Simulation summary

Hf₃ZrS₃Se₅ (space group P1), I_Se center (site 1 of 5), 1 in every 10 substituted by rev-vdW-DF2 (remark: doubtful) -> net spin moment of the cell 0.308 μB, largest spin moment on one atom 0.058 μB
InSiTe₃ (space group P-31m), Rh_Si center, 1 in every 6 substituted by GGA-PBEsol (remark: doubtful) -> net spin moment of the cell 0.000 μB, largest spin moment on one atom 0.000 μB